Simulation summary

* Ba3SiO (space group Pm-3m, #221): LDA heat of formation -1.32 eV per atom